First-principles data

Zn4TcN5 [I-4]
functional: HSE
calculated energy gap: 1.97 eV